{"compound": "EuNiGe3(100) slab", "space_group": "I4mm", "system": "8.6 Å thick film", "method": "GGA-PBEsol", "⟨d_NN⟩ [Å]": 2.472, "extent of the slab's atomic coordinates along the surface normal [Å]": 6.673, "shortest interatomic distance [Å]": 2.254}
{"compound": "CsReF6(11-20) slab", "space_group": "R-3", "system": "8.0 Å thick film", "method": "GGA-PBEsol", "⟨d_NN⟩ [Å]": 2.041, "extent of the slab's atomic coordinates along the surface normal [Å]": 6.795, "shortest interatomic distance [Å]": 1.866}